DFT results

At the r²SCAN level, the neutral point defect Vac$_{Po}$ in Po (space group R-3m, #166) (32-atom cell, from the pure elements) (remark: doubtful: it includes the strain energy of another functional's geometry) shows a ΔE$_f$ of 0.40 eV.